| crystal | space group | case | theory | remark | result |
|---|---|---|---|---|---|
| Cu7Si | Fm-3m | - | HSE06 | - | density of states within about 0.4 eV of the Fermi level 0.185 states/eV per atom |
| IrPd3Al4 | R3 | In substituting for Al (next to 6 Al, 2 Ir and 5 Pd), 1 in 16 | LDA | - | density of states within about 0.4 eV of the Fermi level 0.381 states/eV per atom |
| Al5N4As | Cm | O substituting for N (site 1 of 2), 1 in 12 | PBEsol | - | density of states within about 0.4 eV of the Fermi level 0.063 states/eV per atom |
| CaCu2O3 | Pmmn | Pd_Cu, 1 of 16 replaced | WC | - | density of states within about 0.4 eV of the Fermi level 0.285 states/eV per atom |
| L21 Co2FeSi | - | Rh_Si, 1 of 8 replaced | HISS | doubtful | density of states within about 0.4 eV of the Fermi level 0.154 states/eV per atom; net spin moment of the cell 49.01 μB |
| MgLa2Ge2 | P4/mbm | neutral Mg vacancy, 30-atom cell | r2SCAN+SOC | - | density of states within about 0.4 eV of the Fermi level 0.420 states/eV per atom |
| 4Hb-tantalum disulfide | - | Cl_S (site 1 of 2), 1 of 24 replaced | r2SCAN | - | density of states within about 0.4 eV of the Fermi level 0.534 states/eV per atom |
| Ti3Nb3Al10 | Cmmm | neutral Al vacancy (next to 6 Al, 2 Nb and 4 Ti), 32-atom cell | r2SCAN | - | density of states within about 0.4 eV of the Fermi level 0.540 states/eV per atom |
| Mo3N2 | C2/c | neutral Mo interstitial, 30-atom cell | HSE06 | - | density of states within about 0.4 eV of the Fermi level 0.370 states/eV per atom |
| RuCuAl2 | Fm-3m | Ge_Al, 1 of 16 replaced | r2SCAN | - | density of states within about 0.4 eV of the Fermi level 0.403 states/eV per atom |
| Ti3InN | Cmmm | - | HSE06 | - | density of states within about 0.4 eV of the Fermi level 0.483 states/eV per atom |
| Rh2CoAl4 | P4/mmm | neutral V_Al, simulation box of 28 atoms | HSE06 | - | density of states within about 0.4 eV of the Fermi level 0.250 states/eV per atom |
| TaNbCu3Al3 | P4mm | Co_Cu (next to 2 Al, 6 Cu, 2 Nb and 2 Ta), 1 of 12 replaced | LDA | - | density of states within about 0.4 eV of the Fermi level 0.593 states/eV per atom |
| Ta2Pt9Al | P4/mmm | neutral Pt vacancy (site 2 of 4), 24-atom cell | PBEsol | - | density of states within about 0.4 eV of the Fermi level 0.518 states/eV per atom |
| L12 CrPt3 | Pm-3m | Au_Cr, 12.5% Au doping | PBEsol | - | density of states within about 0.4 eV of the Fermi level 1.093 states/eV per atom; spin polarisation near the Fermi level 53.27 %; net spin moment of the cell 17.21 μB; largest spin moment on one atom 2.748 μB |
| Fe3Pt2Ni7 | P4/mmm | neutral Pt_Ni (next to 4 Fe, 4 Ni and 4 Pt), simulation box of 48 atoms | PBEsol | - | density of states within about 0.4 eV of the Fermi level 0.923 states/eV per atom; spin polarisation near the Fermi level -54.67 %; net spin moment of the cell 56.42 μB; largest spin moment on one atom 3.004 μB |